First-principles data

DD-PBE0 on HSE06 geometries run on alpha-Al₂O₃ [R-3c, #167], vacancy-Y pair (V_Al–Y_Al), charge 0, spin 1/2, about C1 symmetry, nucleus: Al with 6 O at 1.86 to 1.94 Å, 1.89 Å from the atom with the most spin (remark: a lower, rearranged state exists; the isotropic part lacks core polarization) finished: a_iso(²⁷Al) = -19.6 MHz, ²⁷Al dipolar hyperfine coupling b (A_∥ = a_iso + 2b) = 1.15 MHz
PBEsol on HSE06 geometries run on 2H-AlN, Ag substituting for Al (Ag_Al), charge +1, spin 3/2, about C3v symmetry, nucleus: Al with 4 N at 1.87 to 1.89 Å, 3.17 Å from the atom with the most spin, mean of 6 alike (remark: the isotropic part lacks core polarization) finished: a_iso(²⁷Al) = -3.44 MHz, ²⁷Al dipolar hyperfine coupling b (A_∥ = a_iso + 2b) = 0.53 MHz